{"formula": "beta-Si3N4", "sg": "P63/m", "case": "interstitial Si, charge -1, Cs symmetry", "xc": "RPBE at r2SCAN's lattice", "bond length r(Si–N) in the defect centre [Å]": 2.114}
{"formula": "amorphous HfO2 film surface with an areal OH density of 6.7/nm²", "case": "reaction [C4H10O3P]H* + Hf(MeCp)2Me(OMe) → [C4H10O3P]Hf(MeCp)2(OMe)* + CH4 (Hf(MeCp)2Me(OMe) = methoxo(methyl)bis(methylcyclopentadienyl)hafnium) at a full inhibitor layer of butylphosphonic acid (bound by BuPO3H2 + OH* → PC4H10O3* + H2O; 3.3 per nm²), 1.19 nm² surface unit cell, gas-phase pressure of 10 Pa", "xc": "transition-state theory on r2SCAN+rVV10", "remark": "not checked against measurements; one patch of a glass that a learned potential made; with estimated vibrations", "Arrhenius activation energy of the reaction from the adsorbed state at 250 °C [eV]": 0.93, "log10 of the pre-exponential factor for the reaction from the adsorbed state in s⁻¹ at 250 °C": 12.3, "base-10 logarithm of the unimolecular rate constant from the adsorbed state in s⁻¹ at 250 °C": 3.3, "decadic logarithm of the reaction probability per incident molecule at 250 °C": -7.7}
{"formula": "oxygen vacancy near the interface of germanium (001) with GeO2", "case": "4.9 Å from interface 2 in a-GeO2, coordinated by 2 Ge", "xc": "HISS", "remark": "one site in one model; the same calculation in HSE06 missed its lab check", "U_eff (q = -1) [eV]": -1.08}
{"formula": "electron-impact fragmentation of CuHF gas into the cation CuH⁺ and the atomic anion F⁻", "xc": "B2GP-PLYP-D3(BJ)//ωB97X-D3(BJ)", "remark": "not checked against measurements", "thermochemical threshold at 0 K [eV]": 9.47}
{"formula": "gas-phase dissociation Te(SiMe3)F⁻ (rearranged) → TeF + SiMe3⁻", "xc": "ωB97M-V//ωB97X-D3(BJ)", "remark": "not checked against measurements", "dissociation energy D_0 [eV]": 3.92}
{"formula": "gaseous Os(OH)3", "case": "name: trihydroxoosmium", "xc": "ωB97M-V//ωB97X-D3(BJ)", "ΔE_elec (quartet − doublet) [eV]": 0.43}
{"formula": "Y3Zn11", "sg": "Immm", "case": "r2SCAN structure, axes a < b < c", "xc": "DFT-r2SCAN", "average carrier speed at the Fermi level [×10⁵ m/s]": 5.80}
{"formula": "a-InGaZnO4 (cooling rate 3 K/ps)", "case": "O atom (bonded to 3 Ga; 2.98 Å from the defect) at interstitial H (charge -1; as H on metal; nearest metals Ga at 1.6 Å, Zn at 2.0 Å, Zn at 2.4 Å, Ga at 3.1 Å and Zn at 3.1 Å)", "xc": "LAK on r2SCAN geometries", "remark": "such values missed their lab check; a learned potential made the glass; usually not the lowest form at this charge", "¹⁷O QCC (C_Q) [MHz]": 5.12}
{"formula": "a-AlF3", "case": "reaction Al(HCOO)* + 2 F* → Al vacancy + AlF2(HCOO)(g) at a top Al atom (originally bonded to 5 F), 1.39 nm^2 surface supercell", "xc": "rev-vdW-DF2//r2SCAN+rVV10", "remark": "not checked against measurements; one site of one small amorphous model", "energy cost of releasing the etch product from the surface into the gas phase [eV]": 3.80}
{"formula": "amorphous TiO2 with 4.1 OH per nm²", "case": "inhibitor layer of pyridine (bound by pyridine + H* → C5H6N*), 1.46 nm² cell", "xc": "r2SCAN+rVV10", "remark": "this method missed its lab check on layers' densities and losses; one patch of a glass that a learned potential made", "reaction energy per molecule for raising the grafting density from 0 to 0.7 nm⁻² [eV]": -1.44}
{"formula": "amorphous In-Ga oxide (In:Ga = 1:1)", "case": "O atom (bonded to 1 In and 2 Ga; to 1 In and 3 Ga without the defect; 3.25 Å from the defect) at interstitial H (charge +1; as a hydroxyl; nearest metals Ga at 2.4 Å, In at 2.7 Å, Ga at 2.8 Å, In at 2.9 Å and In at 3.1 Å)", "xc": "HSE06 on r2SCAN geometries", "remark": "such values missed their lab check; a learned potential made the glass; includes a lasting rearrangement of the glass", "¹⁷O QCC (C_Q) [MHz]": 3.94}
{"formula": "CHCHCC(C)O + O → CCHCC(C)O + OH reaction with all species adsorbed on Ir(211)", "xc": "optB88-vdW//rev-vdW-DF2", "remark": "the same calculation in rev-vdW-DF2 missed its lab check", "activation barrier with respect to the separately adsorbed reactants [eV]": 2.09}
{"formula": "otherwise H-covered Si(110)", "case": "reaction SiH2Cl* → SiH* + HCl(g) (elimination from an adsorbed fragment; the group's Cl leaves with one of its own H atoms) at two bonded surface atoms (Ge-SiH2Cl and Ge-H), 1.25 nm² cell", "xc": "r2SCAN+rVV10", "ΔZPE‡ [eV]": -0.13, "change in the reaction energy on including ZPE, with the products fully separated [eV]": -0.11}
{"formula": "a free-standing (101) film of 8 cation layers cut from polar orthorhombic (Pca21) ZrO2", "case": "polar axis c, with 3 HCl taken up on each face per 37 Å² cell", "xc": "one-shot HSE06 on r2SCAN+rVV10 orbitals and geometries", "remark": "not checked against measurements; it may have no barrier to the lower form; sensitive to the arrangement of H; only metastable", "change in ionization potential relative to the bare film (from the bulk VBM, averaged over both surfaces) [eV]": 2.02}
{"formula": "gaseous InMe2(OPh)", "case": "name: dimethyl(phenoxo)indium", "xc": "ωB97X-D3(BJ)", "centre-to-ligand In–C distance [Å]": 2.122, "indium–oxygen distance [Å]": 2.032, "θ_C-In-C [deg]": 142, "minimum bond angle θ(C–In–O) [deg]": 106, "widest C–In–O angle [deg]": 111}
{"formula": "hexagonal Co (cobalt)", "sg": "P63/mmc", "case": "argon solute on a cobalt site at an edge ⟨a⟩ dislocation on the basal plane, dislocation with 1/3⟨11-20⟩ Burgers vector on the (0001) slip plane, line parallel to ⟨1-100⟩, supercell length 8.7 Å per defect along the line", "xc": "RPBE", "d_NN(Ar) in the bulk [Å]": 2.63, "Löwdin charge of Ar in the bulk [e]": 0.28, "Hirshfeld μ(Ar), bulk site [μ_B]": 0.05}
{"formula": "bare (111)-oriented rhodium surface", "case": "Cl atom (bonded to Nb, and to 2 Rh of the surface; one of 2 alike) of intact adsorbed NbCl5, adsorbed at a surface density of 1.01 × 10¹⁴ per cm²", "xc": "r2SCAN on r2SCAN+rVV10 geometries", "remark": "at best metastable, as a reacted form is lower", "initial-state Bader charge of Cl (no core hole) [e]": -0.48, "q_Bader(Cl) with the core hole (hole charge included) [e]": -0.03, "increase in the adsorbate's Bader electron population with the core hole (an overestimate of the charge transfer)": 0.69}
{"formula": "hydroxylated alpha-phase Al2O3 (0001) with 15.3 × 10¹⁴ bridging OH groups per cm²", "case": "Cl atom (in AlClHO; bonded to Al; accepting an H bond from O) of the adsorbed product of the step O-AlCl2* + H2O → O-AlCl(OH)* + HCl (earlier: AlCl3 monomer binds at O-H and loses Cl as HCl), adsorbed at a surface density of 0.73 × 10¹⁴ per cm²", "xc": "HSE06 ΔSCF on r2SCAN+rVV10 geometries", "remark": "not checked against measurements; the product may have lower forms", "Cl 2p3/2 binding energy shift relative to Cl bonded to Al in gas-phase AlCl3 [eV]": -4.05}
{"formula": "Ge substitutional at the Se site of freestanding single-layer 2H-MoSe2", "xc": "r2SCAN+rVV10", "remark": "a lower bound, as the guest's own compounds aren't counted; not checked against measurements", "ΔE_f, neutral charge state, Mo-rich, Ge supplied by diamond-cubic Ge [eV]": 1.98, "ΔE_f, neutral charge state, Se-rich, Ge supplied by diamond-cubic Ge [eV]": 3.00}
{"formula": "electron-impact dissociative attachment of NbO2F gas forming NbO2 and F⁻", "xc": "PBE0-D3(BJ)//ωB97X-D3(BJ)", "remark": "not checked against measurements", "thermochemical threshold at 0 K [eV]": 2.72}
{"formula": "gas-phase reaction SiMe3(OMe) → SiHMe3 + HCHO", "xc": "ωB97M-V//PBE0-D3(BJ)", "remark": "not checked against measurements", "heat of reaction at 298 K (ΔH, negative if exothermic) [kJ/mol]": 191.9, "ΔG (298 K, 1 bar) [kJ/mol]": 149, "ΔG (500 K, 1 bar) [kJ/mol]": 118, "ΔG (700 K, 1 bar) [kJ/mol]": 87}
{"formula": "O at the coincidence interface of Rh(111) with β-Si3N4(0001)", "case": "one solute atom per 1.56 nm², matched at 25:3 surface cells, rotated by 30°, Si3N4 strained by 2% and 2%", "xc": "RPBE", "remark": "the same calculation in r2SCAN missed its lab check; an idealized interface, with no sites tried inside the Si3N4", "Rice-Wang strengthening energy per solute atom (positive = strengthening, negative = embrittling), solute remaining on the Rh surface [eV]": -0.60}
{"formula": "tetragonal TiPt8", "sg": "I4/mmm", "xc": "DFT-r2SCAN", "remark": "not checked against measurements", "specific Sharvin conductance, (001) plane [×10¹⁵ S/m²]": 1.03, "specific Sharvin conductance, (100) plane [×10¹⁵ S/m²]": 0.958, "specific Sharvin conductance, (110) plane [×10¹⁵ S/m²]": 0.949, "specific Sharvin conductance, (101) plane [×10¹⁵ S/m²]": 1.03, "specific Sharvin conductance, (111) plane [×10¹⁵ S/m²]": 1.02, "average Sharvin conductance per unit area over all plane orientations [×10¹⁵ S/m²]": 0.993}
{"formula": "breaking of the Si-O bond in a cluster model of SiO2, Si(OH)3-OSiH3, on reaction with NH2O⁻ in the aqueous phase", "case": "associative pathway, 3 additional explicit waters, etchant concentration 1 mol/L", "xc": "ωB97M-V/SMD//B3LYP-D4", "remark": "this method missed its lab check", "reactant-complex free energy at 25 °C, referenced to the free reactants [kJ/mol]": -31.4, "free energy of the Si–O bond-forming transition state TS1 relative to the isolated reactants at 25 °C [kJ/mol]": 8.8, "ΔG of the adduct intermediate with respect to the separate reactants at 25 °C [kJ/mol]": -4.3, "relative free energy of TS2 at 25 °C (Si-O cleavage, separated reactants taken as zero) [kJ/mol]": 24.6, "ΔG of the product complex vs. separated reactants (25 °C) [kJ/mol]": -11.3}
{"formula": "S substituting for Al at the Σ7 (321)[-111] symmetric tilt grain boundary in CsCl-type NiAl", "case": "1.09 solute atoms per nm²", "xc": "PBEsol + Landauer transport", "remark": "the same calculation in r2SCAN missed its lab check on pure metals' clean boundaries; may not be converged", "solute contribution to the specific grain boundary resistance [fΩ m²]": -0.020, "RA product [fΩ m²]": 0.690, "mean electron reflection probability [%]": 42.0, "conductance per area from the Landauer formula [×10¹⁵ S/m²]": 0.6081}
{"formula": "dissociation of gaseous Ni(CO)3(PF3)⁻ into Ni(CO)3⁻ and PF3", "xc": "ωB97M-V//ωB97X-D3(BJ)", "remark": "not checked against measurements", "dissociation energy D_0 [eV]": 0.32}
{"formula": "O vacancy near the interface of m-HfO2(001) on a-SiO2", "case": "4.8 Å from interface 1 in a-SiO2, coordinated by 2 Si", "xc": "TASK", "remark": "one site in one model; the same calculation in HSE06 missed its lab check", "U_eff (q = +1) [eV]": -0.38}
{"formula": "H-covered Si(001)-2×1, strained by +3.0% in its plane", "case": "reaction Sn (second layer) + Si (top layer) → Sn (top layer) + Si (second layer) (direct exchange between the top two layers; the two bonded atoms swap places directly, with no adatom or vacancy to help), 2.51 nm² cell", "xc": "transition-state theory on rev-vdW-DF2//r2SCAN+rVV10", "remark": "not checked against measurements", "log10 of the rate constant in s⁻¹ at 400 °C": -6.5, "log10 of the rate constant in s⁻¹ at 600 °C": -1.8, "log10 of the rate constant in s⁻¹ at 800 °C": 1.2, "log10 of the rate constant in s⁻¹ at 1000 °C": 3.3}
{"formula": "Si(100)-(2×1), with one H on each dimer atom", "case": "band of the bend of CH bonded to two C and Ru (the 5th highest in wavenumber of 6 such; 2 modes per cell) at the reacting site after the step Si-H* + RuCp2 → Si-Ru(C5H5)* + CpH, 1.2 nm² cell", "xc": "DFT-PBEsol", "remark": "not checked against measurements; the product may have lower forms; rough, from few k-points", "integrated IR absorption intensity per cell, summed over both in-plane polarisations [km/mol]": 3.8}
{"formula": "Cu (111), bare", "case": "reaction MoCl5 → MoCl4* + Cl* at a full inhibitor layer of butylphosphonic acid (bound by BuPO3H2 → PC4H10O3* + ½ H2; 5.4 per nm²), less one molecule per cell,, 1.48 nm² surface unit cell, gas-phase pressure of 10 Pa", "xc": "transition-state theory on r2SCAN+rVV10", "remark": "not checked against measurements; each molecule is taken to wait as the bound ion; from a constrained structure, not a true saddle; the inhibitors move aside, over an unknown barrier; the reference layer relaxed to a lower form; the top may be a constrained point on the way into the layer; with estimated vibrations", "base-10 logarithm of the reverse rate coefficient in s⁻¹ at 400 °C": 0.7}
{"formula": "W (110), bare", "case": "reaction MoO2Cl2 → MoOCl2* + O* at a full inhibitor layer of acetic acid (bound by AcOH → C2H3O2* + ½ H2; 7.4 per nm²), 1.48 nm² surface unit cell, gas-phase pressure of 10 Pa", "xc": "transition-state theory on optB88-vdW//r2SCAN+rVV10", "remark": "not checked against measurements; from a constrained structure, not a true saddle; the adsorbed precursor is ionized, so this holds only at about one per cell; the inhibitors move aside, over an unknown barrier; the top may be a constrained point on the way into the layer; with estimated vibrations", "base-10 logarithm of the unimolecular rate constant from the adsorbed state in s⁻¹ at 400 °C": -6.8}
{"formula": "Ga substituting for Zr at the 180° domain wall on (010) in ferroelectric orthorhombic (Pca2_1) ZrO2", "case": "locally Pbca wall with tetragonal-mode reversal but no polar-layer shift, moving with O going through the metal plane, one q = -1 defect per 54 Å² of wall, located at (0, 0, 0) in the non-polar parent cell", "xc": "PBEsol on r2SCAN+rVV10 geometries", "remark": "not checked against measurements", "activation energy for motion of an equal area of pristine domain wall [eV]": 0.650}